Computed values

Calculations on YIn2 (P6/mmm) with r2SCAN yield a mean ε2 over 800–2500 nm (interband only, no Drude term) of 33.
Calculations on CsZn2HP2O8 (Cmce) with r2SCAN yield a splitting of the top two valence bands of 0.00 eV.